Calculated properties

According to DFT-HSE06, rhombohedral Gd3InO6 (R-3, no. 148) has a theoretical band gap of 4.97 eV.
According to DFT-r2SCAN, rhombohedral Ca2N (R-3m, no. 166) has a theoretical band gap of 0.00 eV.
At the DFT-r2SCAN level, chalcopyrite CuBSe2 shows a theoretical band gap of 1.71 eV.
At the DFT-r2SCAN level, trigonal Ba2MgSn6 (P-3m1, no. 164) shows a theoretical band gap of 0.00 eV.
At the DFT-r2SCAN level, GaTiOF5 (P1) shows a theoretical band gap of 4.41 eV.
At the DFT-HSE06 level, orthorhombic Na3VO4 (Pmn2_1, no. 31) shows a theoretical band gap of 5.75 eV.
According to DFT-r2SCAN, Mn2FeSi (F-43m) has a theoretical band gap of 0.00 eV.
At the DFT-r2SCAN level, orthorhombic LaNi5Si2 (Immm, no. 71) shows a theoretical band gap of 0.00 eV.
According to DFT-r2SCAN, GdTiTaO6 (P312) has a theoretical band gap of 3.82 eV.
According to DFT-r2SCAN, tetragonal Fe5Co (P4/mmm, no. 123) has a theoretical band gap of 0.00 eV.
At the DD-r2SCANH with spin-orbit coupling level, tetragonal YVO4 (I4_1/amd, no. 141) shows a theoretical band gap of 5.56 eV. In experiments on it, the band gap is 3.7 eV (host lattice of activated phosphor).
According to DFT-HSE06, rhombohedral ZnAlPSe (R3m, no. 160) has a theoretical band gap of 2.91 eV.